Calculated properties

gaseous C2F3I, name: trifluoroiodoethylene by binary-encounter-Bethe (BEB) theory on G0W0 levels//ωB97X-D3(BJ) (remark: not checked against measurements) -> electron impact energy at maximum σ_ion 86 eV
gaseous Ge(NMe2)2, name: bis(dimethylamido)germanium by binary-encounter-Bethe (BEB) theory on G0W0 levels//ωB97X-D3(BJ) (remark: not checked against measurements) -> electron impact energy at maximum σ_ion 70 eV
gaseous InCl3, name: indium trichloride by binary-encounter-Bethe (BEB) theory on G0W0 levels//ωB97X-D3(BJ) (remark: not checked against measurements) -> electron impact energy at maximum σ_ion 72 eV
gaseous Al(OAc)3, name: tris(acetato)aluminium by binary-encounter-Bethe (BEB) theory on G0W0 levels//ωB97X-D3(BJ) (remark: not checked against measurements) -> electron impact energy at maximum σ_ion 88 eV
gaseous In(NMe2)3, name: tris(dimethylamido)indium by binary-encounter-Bethe (BEB) theory on G0W0 levels//ωB97X-D3(BJ) (remark: not checked against measurements) -> electron impact energy at maximum σ_ion 74 eV
gaseous SnF2, name: tin difluoride by binary-encounter-Bethe (BEB) theory on G0W0 levels//ωB97X-D3(BJ) (remark: not checked against measurements) -> electron impact energy at maximum σ_ion 92 eV
gaseous AlH2(NCO), name: dihydrido(isocyanato)aluminium by binary-encounter-Bethe (BEB) theory on G0W0 levels//ωB97X-D3(BJ) (remark: not checked against measurements) -> electron impact energy at maximum σ_ion 77 eV
gaseous CHF2CF2CH2F, name: 1,1,2,2,3-pentafluoropropane by binary-encounter-Bethe (BEB) theory on G0W0 levels//ωB97X-D3(BJ) (remark: not checked against measurements) -> electron impact energy at maximum σ_ion 110 eV